DFT results

| formula | system | functional | remark | initial-state O 1s binding energy relative to the average for oxygen in the defect-free film [eV] | O 1s binding energy shift in the initial-state approximation, relative to the same atom without the defect [eV] |
|---|---|---|---|---|---|
| non-crystalline In–Ga–Zn oxide with [In]:[Ga]:[Zn] = 1:4:1 | O atom (bonded to 1 In and 2 Ga; 3.86 Å from the defect) at interstitial H (charge +1; as a hydroxyl; nearest metals Ga at 2.4 Å, Ga at 2.4 Å, Ga at 2.8 Å, Zn at 3.0 Å and Ga at 3.1 Å) | r2SCAN meta-GGA | not checked against measurements; a learned potential made the glass; without the cell's charged background, about 0.2 eV higher per unit of positive charge; with the core hole its sign may differ | -0.11 | 0.11 |